compound; symmetry; experiment; theory; E_form [eV/atom]
1T-TiTe2; P-3m1; formation enthalpy -50.9 kcal/mol; DFT-PBEsol; -0.71
BaGa2Si2O8; C2/c; -; r²SCANh; -2.81
NbI5; P-1; NbI5 (phase not stated): formation enthalpy -268.6 kJ/mol (298 K); HSE06, corrected for spin-orbit coupling; -0.51
Pr2Te4O11; C2/c; -; BEEF-vdW; -1.83
rhombohedral bismuth iodide; -; formation enthalpy -150 kJ/mol (298 K); r²SCAN0; -0.54
caesium metavanadate (CsVO3); No. 57; -; optB88-vdW; -2.60
CsCl-type LaAg; No. 221; -; optB88-vdW; -0.30
LiCaAlF6; P-31c; -; PBE+D3; -3.61